Calculations on V2Mn3Al (space group Cmmm) with PET-OMat-S (machine-learned potential) (remark: without LO-TO splitting) yield an ω_max(Γ) of 402 1/cm.
Calculations on NbPd2Al (space group P4/mmm) (at 4 gigapascals) with DFT (PBEsol) (remark: without LO-TO splitting) yield an ω_max(Γ) of 328 1/cm.